Calculated properties

According to r2SCAN, CeO2 (Fm-3m) (fluorite-type structure, in tension along [100], other stresses relaxed) (remark: run without spin, though a magnetic state lies lower at the highest stress; past the first instability in r2SCAN) has a true tensile stress (at 52.5% tensile strain) of 76.6 GPa, a true tensile stress (at 55% tensile strain) of 76.1 GPa and a true tensile stress (at 57.5% tensile strain) of 75.2 GPa. According to r2SCAN, an ordered alloy formed by replacing 1 out of every 16 Mo atoms with As in molybdenum (Im3̄m, no. 229) (neutral Mo₁₅As supercell, space group Pm-3m, uniaxial tension along [100], transverse stresses relaxed) has a true tensile stress (at 1% tensile strain) of 3.17 GPa, a true tensile stress (at 2.5% tensile strain) of 7.54 GPa, a true tensile stress (at 5% tensile strain) of 13.9 GPa, a true tensile stress (at 7.5% tensile strain) of 18.9 GPa, a true tensile stress (at 10% tensile strain) of 22.8 GPa and a true tensile stress (at 12.5% tensile strain) of 24.8 GPa.